{"formula": "a rearranged form of amorphous HfO2 with F, after replacing 0.8 O per nm² by 2 F each", "case": "1.20 nm² cell", "xc": "r2SCAN+rVV10", "remark": "one patch of a glass that a learned potential made", "Bader charge averaged over added fluorine atoms that each bind 2 Hf and sit over 0.6 Å below one or more of those [e]": -0.77, "mean F–Hf bond distance for added F coordinated to 2 Hf and lying more than 0.6 Å below at least one of them [angstrom]": 2.157}
{"formula": "clean p(2×2)-reconstructed Si(100) surface with asymmetric (buckled) dimers after uptake of 0.8 HCl/nm²", "case": "1.18 nm² cell", "xc": "r2SCAN+rVV10", "avg. Bader partial charge, added H on 1 Si [e]": -0.66, "average H–Si bond length of added H bonded to 1 Si [angstrom]": 1.490}
{"formula": "β-Si₃N₄(0001) with surface densities of 6.0 nm⁻² OH and 6.0 nm⁻² NH, following replacement of 6.0 nm⁻² OH with Cl", "case": "1.50 nm² cell", "xc": "r2SCAN+rVV10", "remark": "the starting surface has a lower form", "avg. Bader partial charge, added Cl on 1 Si [e]": -0.79, "average Cl–Si bond length of added Cl bonded to 1 Si [angstrom]": 2.068}
{"formula": "initially unpassivated aluminum (110) surface with chlorine adsorbed to an areal density of 17.8 atoms/nm²", "case": "0.90 nm² cell", "xc": "r2SCAN+rVV10", "remark": "a rebuilt layer, which a real surface needn't reach", "avg. Bader partial charge, added Cl on 1 Al [e]": -0.81, "average Cl–Al bond length of added Cl bonded to 1 Al [angstrom]": 2.080}